Calculated properties

When Zr3NbAl2C2 [P3m1] is calculated with LDA, the density of states N(E) averaged over approximately E_F ± 0.4 eV is 0.420 states/eV per atom. We ran r²SCAN+D3(BJ)-ATM on a neutral Al vacancy in Ti3Nb2Al2C3 [R-3m] (40-atom cell) and found that its density of states N(E) averaged over approximately E_F ± 0.4 eV is 0.406 states/eV per atom. We ran HSE12 on an O-for-N substitution (O_N) in hexagonal Co3N (1 in every 6 substituted) and found that its density of states N(E) averaged over approximately E_F ± 0.4 eV is 0.137 states/eV per atom, its spin polarisation in the vicinity of the Fermi level is 26.45 %, its net spin magnetization integrated over the cell is 36.99 μ_B and its maximum site-projected spin moment is 2.286 μ_B. When Ag8As [I4/mmm] is calculated with r²SCAN+SOC, the density of states N(E) averaged over approximately E_F ± 0.4 eV is 0.288 states/eV per atom. We ran HISS on Nb3WCr8 [P3m1] and found that its density of states N(E) averaged over approximately E_F ± 0.4 eV is 0.603 states/eV per atom. We ran PBEsol on Cu substituting for Mg in MgTiZn [P4/nmm] (1 in 8) and found that its density of states N(E) averaged over approximately E_F ± 0.4 eV is 0.700 states/eV per atom. We ran r2SCAN on a Br-for-Te substitution (Br_Te) (next to 1 V and 2 Zr) in a sheet of ZrVTe4 (1 in every 24 substituted) and found that its density of states N(E) averaged over approximately E_F ± 0.4 eV is 0.446 states/eV per atom, its spin polarisation in the vicinity of the Fermi level is 58.25 % and its maximum site-projected spin moment is 2.024 μ_B. We ran v2-sregTM on a neutral Mo vacancy in Nb2W2MoC5 [P3m1] (40-atom cell) and found that its density of states N(E) averaged over approximately E_F ± 0.4 eV is 0.405 states/eV per atom.